{"formula": "CoNdB2", "sg": "Pmn2_1", "xc": "PET-OMat-S (machine-learned potential)", "frequency of the lowest Γ-point optical mode (negative values denote imaginary frequencies) [cm^-1]": 33.71}
{"formula": "CrMoO6", "sg": "Amm2", "xc": "SCAN", "remark": "doubtful: it includes the strain energy of another functional's geometry", "formation energy from the elements [eV per atom]": -1.82}
{"formula": "Mo3TiN4", "sg": "P2/m", "case": "(001) biaxial strain, ε = +1.6%", "xc": "PBEsol", "V/N [Å^3/atom]": 9.9}
{"formula": "Cu2Rb2Cl3Br3", "sg": "Cm", "case": "+1% strain applied along the [100] axis", "xc": "PBEsol", "maximum distance from Cl to its first-shell neighbors [Å]": 2.493}
{"formula": "Al2BAs3", "sg": "P3m1", "case": "fixed Ga2BAs3 cell", "xc": "PBE", "average nearest-neighbour interatomic distance [Å]": 2.287, "average Al-site bond length (4 nearest neighbors) [Å]": 2.425}
{"formula": "W2S3Se", "sg": "Cm", "case": "+2% biaxial strain in the (100) plane, other dimensions held", "xc": "PET-OMAD-S+D3(BJ) (machine-learned potential)", "strain energy E_s [meV per atom]": 13.08, "average of the two in-plane principal stresses (tension taken as positive) [GPa]": 5.910}
{"formula": "Pt2TiS2Se4", "case": "two-dimensional (2D) nanosheet, +1% uniaxial strain along the shortest lattice vector", "xc": "SCAN", "remark": "doubtful", "ionization potential [eV]": 5.89}
{"formula": "delta-titanium hydride", "sg": "Fm-3m", "case": "(110) biaxial strain, ε = -0.75%", "xc": "PET-OMat-S (machine-learned potential)", "frequency of the lowest Γ-point optical mode (negative values denote imaginary frequencies) [cm^-1]": 1069}
{"formula": "Ni3PdGe2Si2", "sg": "Pm", "xc": "PBEsol", "V/N [Å^3/atom]": 13.2}
{"formula": "In4P2AsSb", "sg": "R3m", "xc": "MACE-MPA-0+D3(BJ) (machine-learned potential)", "remark": "doubtful: the cell is unstable against strain in DFT", "compression modulus [GPa]": 58}
{"formula": "wurtz-stannite SnCdLi2S4", "case": "(001) biaxial strain, ε = +1.2%", "xc": "LDA", "theoretical band gap E_g [eV]": 1.76, "expt.": "unstrained SnCdLi2S4 (orthorhombic, Pmn21): band gap 3.26 eV"}
{"formula": "hexagonal gallium nitride", "xc": "PBE0", "theoretical lowest direct band-gap energy E_dir [eV]": 3.653, "expt.": "band gap 3.3 eV (0 K, direct)"}